{"formula": "isolated Mo adatom on Au(111) under 3% biaxial tensile strain", "xc": "transition-state theory on RPBE with r²SCAN+rVV10's prefactor", "remark": "not checked against measurements; a lower route may have been missed; a lower site may have been missed; the adatom is metastable, as it's lower once it enters or rearranges the surface; functionals disagree on its spin; the prefactor is assumed, and may be tenfold off; only a scale, as the barrier is under 3 kT", "exchange rate per path with a surface atom at 25 °C [s⁻¹]": 7.9e+11, "exchange rate per path with a surface atom at 100 °C [s⁻¹]": 9.8e+11, "exchange rate per path with a surface atom at 250 °C [s⁻¹]": 1.3e+12, "exchange rate per path with a surface atom at 400 °C [s⁻¹]": 1.4e+12}
{"formula": "Co on Zr's site in free-standing monolayer 1T-ZrS2", "xc": "r²SCAN+rVV10 + SOC", "remark": "such values missed their lab check", "(1+/2+) thermodynamic transition level above the valence band edge [eV]": -0.33, "(1+/2+) thermodynamic transition level below the conduction band edge [eV]": 1.82, "absolute (+2/+1) transition level (vacuum level = 0) [eV]": -7.09, "(0/1+) thermodynamic transition level above the valence band edge [eV]": -0.02, "(0/1+) thermodynamic transition level below the conduction band edge [eV]": 1.51, "absolute (+1/0) transition level (vacuum level = 0) [eV]": -6.78}
{"formula": "reaction HI* → H* + I* on Si-terminated MnP-type RhSi(011) (axes b < a < c) precovered with 8.8 I per nm²", "case": "1.58 nm² cell", "xc": "harmonic transition-state theory on r²SCAN+rVV10//rev-vdW-DF2", "remark": "the same calculation in rev-vdW-DF2 missed its lab check on clean surfaces' barriers; the layer rearranges into a higher form than its reference, and a lower one may exist; the barrier may be too high, as the path starts above the reactants' lowest state; the barrier may be too low, as DFT didn't follow the whole path", "log10 of the reverse reaction rate per site in s⁻¹ at unit coverages and 300 °C": 4.5}
{"formula": "zinc-blende ZnSe", "sg": "F-43m", "case": "Re on Zn's site", "xc": "DD-RSH-CAM", "remark": "a charge may not be stable", "highest stable charge state [e]": 3}
{"formula": "the reaction CH3CHCH2* → CH3CHCH* + H* on Al-terminated NiAl(100)", "xc": "r²SCAN+rVV10//rev-vdW-DF2", "remark": "the same calculation in rev-vdW-DF2 missed its lab check", "Ea from the adsorbed reactant [eV]": 1.26, "TS energy vs. gas-phase reactant [eV]": -0.55}
{"formula": "α-cristobalite SiO2(101) with 4.9 Q3 silanols (single Si-OH) per nm²", "case": "reaction O-Mn(EtCp)* + N2H4 → O-Mn(NHNH2)* + EtCpH (co-reactant's ligand exchange; following O-H* + Mn(EtCp)2 → O-Mn(EtCp)* + EtCpH; the grafted Mn is bonded to one O and one OH of the surface), 1.63 nm² cell", "xc": "ωB97M-V//r²SCAN+rVV10", "remark": "not checked against measurements", "reactant adsorption energy (negative if bound) [eV]": -0.92, "ΔE_rxn from the separated reactants to the separated products [eV]": 0.96, "E_rxn with the gaseous product still adsorbed, relative to the separated reactants [eV]": -0.02, "energy needed to release the adsorbed product into the gas phase [eV]": 0.98}
{"formula": "gas-phase reaction In(CH3)3 + HBr → In(CH3)2Br + CH4", "xc": "ωB97X-D3(BJ)", "length of the new indium–bromine bond in the first reaction product [Å]": 2.49, "Mayer bond order (MBO) of the newly formed In–Br bond in the first product": 0.93, "Hirshfeld charge q(In) in the first product [e]": 0.59, "length of the new hydrogen–carbon bond in the second reaction product [Å]": 1.10, "H-C Mayer BO (bond formed, product 2)": 1.00}
{"formula": "wurtzite aluminum nitride", "case": "nitrogen–scandium defect pair (N_i–Sc_Al), in its lowest form at each charge", "xc": "HSE06", "remark": "not checked against measurements", "thermodynamic transition level ε(+1/0) relative to the valence band maximum at a hydrostatic volumetric strain of -1.5% [eV]": 1.708, "thermodynamic transition level ε(+1/0) relative to the valence band maximum at a hydrostatic volumetric strain of +1.5% [eV]": 1.768, "defect level E(+1/0) − Ev, (001) biaxial strain of -2% [eV]": 1.769, "defect level E(+1/0) − Ev, (001) biaxial strain of +2% [eV]": 1.678, "Fermi level above EV at which the stable charge state changes between +1 and 0, for the lowest-energy defect orientation at -1% strain under uniaxial stress along [100] [eV]": 1.787, "Fermi level above EV at which the stable charge state changes between +1 and 0, for the lowest-energy defect orientation at +1% strain under uniaxial stress along [100] [eV]": 1.726}
{"formula": "SiO2 on Si0.5Ge0.5(001) coherently strained to Si", "case": "Si dangling bond (backed by two Si and one Ge, a centre of the Pb family) near the interface, 0.9 Å into the Si0.5Ge0.5 from interface 1, total charge 0, reaction: Si• + HCl → Si-Cl + H", "xc": "LC-ωPBE", "remark": "one path at one site in one model; the released atom ends up bonded, not free; the products have a lower arrangement; not checked against measurements", "ΔE = E_final − E_initial [eV]": -0.29}
{"formula": "Zr(NEtMe)4 adsorbed on β-Si3N4(0001) with 6.0 OH and 6.0 NH per nm²", "case": "coverage 0.67 per nm², reacted: ZrC12H33N4 (with H from the surface, on O)", "xc": "RPBE-D3//r²SCAN+rVV10", "remark": "not checked against measurements; the surface is metastable, as it has a lower form; other products may be lower", "reactive adsorption energy E_ads vs. gas-phase adsorbate (more negative = stronger binding) [eV]": -1.86}
{"formula": "pristine aluminum (111) substrate", "case": "surface Al atom (bonded to 7 Al, and to O and C of the adsorbate; 0.3 Å above the adsorbate-free surface's top heavy atom) beside reacted CO2 (split into O (on Al) and CO (on Al)), coverage 0.91 per nm²", "xc": "r²SCAN ΔSCF on r²SCAN+rVV10 geometries", "remark": "its lab check passed, but had no case like this; other products may be lower", "Al 2p3/2 binding energy (referenced to the Fermi level, calibrated to one measured line) [eV]": 73.40, "EB(Al 2p3/2) − EB(substrate Al 2p3/2) [eV]": 0.75, "initial-state contribution to the Al 2p3/2 core-level shift relative to the substrate peak [eV]": 0.49, "Al 2p3/2 XPS shift due to final-state effects, measured from the substrate's own peak [eV]": 0.26}
{"formula": "rhodium metal (Rh)", "sg": "Fm-3m", "case": "in tension along [211], other stresses relaxed", "xc": "PBEsol", "remark": "past the first instability in r2SCAN", "σ_true (tension, ε = 10%) [GPa]": 29.5, "σ_true (tension, ε = 12.5%) [GPa]": 31.7, "σ_true (tension, ε = 15%) [GPa]": 31.9, "σ_true (tension, ε = 17.5%) [GPa]": 31.2}